* α-cristobalite SiO2(101) with 2.4 –OSiMe3 and 2.4 OH per square nanometre, reaction O-H* + AlMe3 → O-AlMe2* + CH4 (first ligand exchange), 1.63 nm² surface cell: r²SCAN+rVV10 (remark: this method missed its lab check on barriers) reaction barrier with respect to the adsorbed initial state 0.49 eV, saddle-point energy relative to the reactant asymptote -0.50 eV, ΔE‡_rev (adsorbed products → TS) 1.52 eV